Computed values

- gaseous HfCl2(OMe)2, name: dichlorodimethoxohafnium: ωB97X-D3(BJ) distance between the central Hf atom and a coordinating Cl atom 2.363 Å, distance between the central Hf atom and a coordinating O atom 1.895 Å, θ_Cl-Hf-Cl 111 degrees, bond angle ∠(Cl–Hf–O) 109 degrees, θ_O-Hf-O 110 degrees
- Si, substitutional Pd, ground-state configuration in each charge state: HSE06 (remark: the spin is unsure) V_rel (q = 0) -2.2 Å³, lowest (most negative or least positive) strain derivative of the formation energy among defect orientations, (001) biaxial tension, q = 0 -68 meV/%, maximum dE_f/dε over defect orientations for biaxial tensile strain in the (001) plane, charge state 0 182 meV/%, strain derivative of the defect formation energy for uniaxial stress along [110] (tensile strain positive), charge state 0, minimum over defect orientations -62 meV/%, strain sensitivity of the defect formation energy under [110] uniaxial tensile stress, signed maximum over orientations (q = 0) 85 meV/%
- CH* → C* + H* on the Si-terminated (10-12) surface of TaSi2: RPBE//rev-vdW-DF2 (remark: the surface itself rearranges) energy barrier for the surface reaction from the adsorbed initial state 1.58 eV
- β-Ga2O3 [C2/m, monoclinic], Pd interstitial: r2SCAN with HSE06 band edges (remark: a further charge may be stable; a lower state may be missing) maximum stable charge state, q_max 4 e, lowest stable charge state 0.00 e